Calculated properties

According to r2SCAN+rVV10, an isolated slab with 8 metal-atom layers built from bulk ferroelectric Pca21 HfO2 in the (011) orientation (polar axis [001], replacements of 3 O by 2 N, 1 per side per 37 Å² cell) (remark: not checked against measurements; the k-mesh can miss a band edge) has an electron affinity from the bulk CBM at the positive polar surface of 0.81 eV and a depth of the bulk conduction band minimum below the vacuum level of the negative polar face of 1.97 eV.